[harmonic transition-state theory on rev-vdW-DF2] surface reaction cyclo[CCCH(O)CHCH](a) → CCHCHCH(C)O(a) on the Ru(10-11) facet (remark: this method missed its lab check on barriers; the saddle has no imaginary mode on a rigid slab; DFT didn't follow the whole path): log10 k_fwd (s⁻¹) at 200 °C = 10.2, log10 k_fwd (s⁻¹) at 300 °C = 10.8, log10 k_fwd (s⁻¹) at 400 °C = 11.3, log10 of the reverse rate coefficient in s⁻¹ at 300 °C = 3.0
[harmonic transition-state theory on rev-vdW-DF2] the reaction SiClI3* → SiClI2* + I* on Si-terminated NbSi2(10-12) (remark: this method missed its lab check on barriers; the surface itself rearranges): log10 k_fwd (s⁻¹) at 200 °C = 11.9, log10 k_fwd (s⁻¹) at 300 °C = 12.0, log10 k_fwd (s⁻¹) at 400 °C = 12.2, log10 of the reverse rate constant in s⁻¹ at 300 °C, per site at unit coverages = -2.5, log10 of the reactive sticking coefficient at 300 °C = 0.0
[harmonic transition-state theory on RPBE//rev-vdW-DF2] decomposition of the SiN adsorbate to N and Si adatoms on molybdenum (110): log10 k_fwd (s⁻¹) at 200 °C = 10.2, log10 k_fwd (s⁻¹) at 300 °C = 10.6, log10 k_fwd (s⁻¹) at 400 °C = 11.0, log10 of the reverse rate constant in s⁻¹ at 300 °C, per site at unit coverages = 6.3
[harmonic transition-state theory on rev-vdW-DF2] Al(CH3)3Cl(ads) → Al(CH3)3(ads) + Cl(ads) on CoAl(110) with mixed Al/Co termination (remark: this method missed its lab check on barriers; the barrier may be too low, as DFT didn't follow the whole path): log10 k_fwd (s⁻¹) at 200 °C = 11.8, log10 k_fwd (s⁻¹) at 300 °C = 12.0, log10 k_fwd (s⁻¹) at 400 °C = 12.2, log10 of the reverse rate constant in s⁻¹ at 300 °C, per site at unit coverages = 7.7
[harmonic transition-state theory on r2SCAN+rVV10//rev-vdW-DF2] the reaction SiCH3* → CH3* + Si* on Si-terminated CoSi2(111) (remark: the same calculation in rev-vdW-DF2 missed its lab check on barriers): log10 k_fwd (s⁻¹) at 200 °C = -6.8, log10 k_fwd (s⁻¹) at 300 °C = -3.4, log10 k_fwd (s⁻¹) at 400 °C = -1.0, log10 of the reverse rate constant in s⁻¹ at 300 °C, per site at unit coverages = 1.2
[harmonic transition-state theory on optB88-vdW//rev-vdW-DF2] reaction Ni(dmap)* + H* → Ni* + Hdmap* on Ni-terminated δ-Ni2Si(100) (axes b < a < c), Hdmap: 1-dimethylamino-2-propanol, dmap: 1-dimethylamino-2-propoxide (remark: the same calculation in rev-vdW-DF2 missed its lab check on barriers; the saddle is only one stage's, and another may be higher; DFT didn't follow the whole path): common logarithm of the rate constant of the forward reaction in s⁻¹ per site, at 200 °C and unit coverages = -1.0, common logarithm of the rate constant of the forward reaction in s⁻¹ per site, at 300 °C and unit coverages = 1.4, common logarithm of the rate constant of the forward reaction in s⁻¹ per site, at 400 °C and unit coverages = 3.2, log10 of the reverse rate constant in s⁻¹ at 300 °C, per site at unit coverages = 5.3
[harmonic transition-state theory on r2SCAN+rVV10//rev-vdW-DF2] reaction Cu(hfac)(vtms)* → Cu(hfac)* + vtms* on Al-terminated θ-CuAl2(001) precovered with 5.5 CH3 per nm², 1.83 nm² cell, hfac: hexafluoroacetylacetonate, vtms: vinyltrimethylsilane, SiC5H12 (remark: the same calculation in rev-vdW-DF2 missed its lab check on clean surfaces' barriers; the surface itself rearranges; the layer rearranges into a higher form than its reference, and a lower one may exist; it may split as it lands; the saddle has no imaginary mode on a rigid slab; may be too fast, as any rise to the separated fragments isn't counted; further bonds break past the saddle): log10 k_fwd (s⁻¹) at 200 °C = -0.6, log10 k_fwd (s⁻¹) at 300 °C = 2.0, log10 k_fwd (s⁻¹) at 400 °C = 3.8
[harmonic transition-state theory on RPBE//rev-vdW-DF2] the reaction CH3CH(CH3)O* → CH3CHCH3* + O* on Si-terminated C54-TiSi2(111): log10 k_fwd (s⁻¹) at 200 °C = 1.3, log10 k_fwd (s⁻¹) at 300 °C = 3.5, log10 k_fwd (s⁻¹) at 400 °C = 5.0, log10 of the reverse rate constant in s⁻¹ at 300 °C, per site at unit coverages = -2.1
[harmonic transition-state theory on rev-vdW-DF2] the reaction Pt(CH3)(cod)* → Pt(CH3)* + cod* on Si-terminated PtSi(011) (axes b < a < c), cod: 1,5-cyclooctadiene (remark: this method missed its lab check on barriers; a much lower path may exist; DFT didn't follow the whole path): log10 k_fwd (s⁻¹) at 200 °C = 0.3, log10 k_fwd (s⁻¹) at 300 °C = 2.9, log10 k_fwd (s⁻¹) at 400 °C = 4.6, log10 of the reverse rate constant in s⁻¹ at 300 °C, per site at unit coverages = -2.0
[harmonic transition-state theory on optB88-vdW//rev-vdW-DF2] CCHCO* → CHC* + CO* on Co(0001) (remark: the same calculation in rev-vdW-DF2 missed its lab check on barriers): log10 k_fwd (s⁻¹) at 200 °C = 8.2, log10 k_fwd (s⁻¹) at 300 °C = 9.2, log10 k_fwd (s⁻¹) at 400 °C = 9.9, log10 of the reverse rate constant in s⁻¹ at 300 °C, per site at unit coverages = 0.9
[harmonic transition-state theory on rev-vdW-DF2] CH3C(CH2)NH2(ads) → CH3C(CH)NH2(ads) + H(ads) on NiAl(110) with mixed Al/Ni termination (remark: this method missed its lab check on barriers): log10 k_fwd (s⁻¹) at 200 °C = 5.5, log10 k_fwd (s⁻¹) at 300 °C = 6.5, log10 k_fwd (s⁻¹) at 400 °C = 7.2, log10 of the reverse rate constant in s⁻¹ at 300 °C, per site at unit coverages = 7.4, log10 of the reactive sticking coefficient at 300 °C = -2.9
[harmonic transition-state theory on rev-vdW-DF2] dissociation of adsorbed Al(N(CH3)2)(CH3) into adsorbed Al(N(CH3)2) and CH3 on Al-terminated Al3Ti(110) (remark: this method missed its lab check on barriers): log10 k_fwd (s⁻¹) at 200 °C = 0.5, log10 k_fwd (s⁻¹) at 300 °C = 2.7, log10 k_fwd (s⁻¹) at 400 °C = 4.2, log10 of the reverse rate constant in s⁻¹ at 300 °C, per site at unit coverages = 10.5
[harmonic transition-state theory on r2SCAN+rVV10//rev-vdW-DF2] reaction Ru(dmbd)(CO)2* → Ru(dmbd)(CO)* + CO* on Ru/Si-terminated CsCl-type RuSi(110), dmbd: 2,3-dimethylbutadiene (remark: the same calculation in rev-vdW-DF2 missed its lab check on barriers): log10 k_fwd (s⁻¹) at 200 °C = 11.1, log10 k_fwd (s⁻¹) at 300 °C = 11.3, log10 k_fwd (s⁻¹) at 400 °C = 11.5, log10 of the reverse rate constant in s⁻¹ at 300 °C, per site at unit coverages = 5.8
[harmonic transition-state theory on optB88-vdW//rev-vdW-DF2] the reaction C2H5* → CH3* + CH2* on Rh(211) (remark: the same calculation in rev-vdW-DF2 missed its lab check on barriers): log10 k_fwd (s⁻¹) at 200 °C = 3.0, log10 k_fwd (s⁻¹) at 300 °C = 4.7, log10 k_fwd (s⁻¹) at 400 °C = 6.0, log10 of the reverse rate constant in s⁻¹ at 300 °C, per site at unit coverages = 3.5
[harmonic transition-state theory on rev-vdW-DF2] the reaction H2* → 2 H* on Ir(111) precovered with 2.5 (EtCp) per nm², 1.61 nm² cell (remark: this method missed its lab check on clean surfaces' barriers; it may split as it lands; the saddle is mainly another motion than the bond's breaking): log10 k_fwd (s⁻¹) at 200 °C = 7.5, log10 k_fwd (s⁻¹) at 300 °C = 8.3, log10 k_fwd (s⁻¹) at 400 °C = 8.8
[harmonic transition-state theory on rev-vdW-DF2] surface reaction HI* + O* → OH* + I* on the Al-terminated Al3Ta(110) surface (remark: this method missed its lab check on barriers; the path may rise further; only an estimate, as no saddle converged): common logarithm of the rate constant of the forward reaction in s⁻¹ per site, at 200 °C and unit coverages = 13.0, common logarithm of the rate constant of the forward reaction in s⁻¹ per site, at 300 °C and unit coverages = 13.1, common logarithm of the rate constant of the forward reaction in s⁻¹ per site, at 400 °C and unit coverages = 13.1, log10 of the reverse rate constant in s⁻¹ at 300 °C, per site at unit coverages = 2.8